crystal & symmetry & case & theory & remark & electron effective mass [electron masses] \\
\hline
Cs2NaInCl6 & Fm-3m & - & HSE06 & - & 0.44 \\
perovskite KNiF$_{3}$ & - & +1.5% biaxial strain in the (001) plane, other dimensions held & PBEsol & doubtful & 2.25 \\